According to DFT-PBEsol, trigonal BaScRhO6 in P312 has a density of electronic states g(E) within roughly 0.2 eV on either side of the Fermi level of 0.644 states/eV per atom, a degree of spin polarisation around EF of 60.81 % and a largest local magnetic moment (spin contribution) of 0.912 μB.

At the DFT-PBEsol level, rhombohedral Sc2SbSe in R-3m shows a density of electronic states g(E) within roughly 0.2 eV on either side of the Fermi level of 0.478 states/eV per atom, a mean Fermi speed of 4.906 10⁵ m/s, a polycrystalline shear modulus in the Voigt-Reuss-Hill approximation of 46.18 GPa, a Hill-averaged Young's modulus of 116.1 GPa, an elastic modulus C11 of 133.7 GPa and an elastic modulus C12 of 39.33 GPa.

At the DFT (LDA) level, trigonal NbCr3Al2C2 in P3m1 shows a density of electronic states g(E) within roughly 0.2 eV on either side of the Fermi level of 0.701 states/eV per atom.

According to DFT-r2SCAN, rhombohedral NbNi4 in R-3m has a density of electronic states g(E) within roughly 0.2 eV on either side of the Fermi level of 1.164 states/eV per atom, a degree of spin polarisation around EF of -58.95 % and a largest local magnetic moment (spin contribution) of 0.826 μB.

At the DFT-HSE06 level, cubic Cs2NaZnF6 in Fm-3m (+1% biaxial strain in the (111) plane, other dimensions held) (remark: doubtful: the average over energy may be far from the value at the Fermi level itself, and can even change the other way) shows a density of electronic states g(E) within roughly 0.2 eV on either side of the Fermi level of 0.856 states/eV per atom.

According to DFT (LDA), rhombohedral Pt2NiSi3 in R3m (-1% biaxial strain in the (11-20) plane) has a density of electronic states g(E) within roughly 0.2 eV on either side of the Fermi level of 0.396 states/eV per atom.

At the r²SCAN-L level, tetragonal Y2Li2In in P4/mbm (remark: doubtful) shows a density of electronic states g(E) within roughly 0.2 eV on either side of the Fermi level of 1.020 states/eV per atom.

According to DFT-HSE06, orthorhombic PdPt5Ge3 in Amm2 has a density of electronic states g(E) within roughly 0.2 eV on either side of the Fermi level of 0.162 states/eV per atom.